VOTe (space group Pmn21) / DFT-PBEsol / mass density: 6.428 g/cm3 / avg. NN distance r_NN: 2.196 angstrom / lattice parameter a: 3.242 angstrom / unit-cell edge length b: 5.776 angstrom / cell parameter along the c axis: 5.367 angstrom / mean distance between the tellurium site and the 2 closest atoms: 2.762 angstrom
Sc3Si6N11 (space group P4bm) / DFT-PBEsol / mass density: 3.358 g/cm3 / avg. NN distance r_NN: 1.781 angstrom / lattice parameter a: 9.695 angstrom / cell parameter along the c axis: 4.814 angstrom / average distance from the Sc site to the atoms in its nearest-neighbour shell: 2.329 angstrom
zinc-blende AlP (space group F-43m) / DFT-PBEsol / mass density: 2.350 g/cm3 / avg. NN distance r_NN: 2.369 angstrom / lattice parameter a: 5.471 angstrom / mean distance between the aluminum site and the 4 closest atoms: 2.369 angstrom; vs measured: density 2.4 g/cm³ (cubic, 300 K), a = 5.46 Å (300 K)
Sn4SSe2Te (space group Pmmm) / DFT-PBEsol / mass density: 6.156 g/cm3 / avg. NN distance r_NN: 2.935 angstrom / lattice parameter a: 4.217 angstrom / unit-cell edge length b: 6.021 angstrom / cell parameter along the c axis: 8.419 angstrom / mean distance between the tin site and the 6 closest atoms: 2.991 angstrom
Cd2SSe (space group P4/mmm) / DFT-PBE / mass density: 6.248 g/cm3 / avg. NN distance r_NN: 2.815 angstrom / lattice parameter a: 3.981 angstrom / cell parameter along the c axis: 5.633 angstrom / mean distance between the cadmium site and the 6 closest atoms: 2.815 angstrom
SnSe (space group F-43m) / rev-vdW-DF2 / mass density: 4.306 g/cm3 / avg. NN distance r_NN: 2.914 angstrom / lattice parameter a: 6.731 angstrom / minimum nearest-neighbour distance for Sn: 2.914 angstrom; vs measured: SnSe (orthorhombic, Pnma): density 6.174 g/cm³
Co3NiFe8 (space group Pm-3m) / DFT-PBEsol / mass density: 7.253 g/cm3 / avg. NN distance r_NN: 2.329 angstrom / lattice parameter a: 5.385 angstrom / mean distance between the iron site and the 4 closest atoms: 2.332 angstrom
In4Ga3N7 (space group R3m) / DFT-PBE / mass density: 6.388 g/cm3 / avg. NN distance r_NN: 2.048 angstrom / lattice parameter a: 3.420 angstrom / cell parameter along the c axis: 59.02 angstrom / mean distance between the nitrogen site and the 4 closest atoms: 2.101 angstrom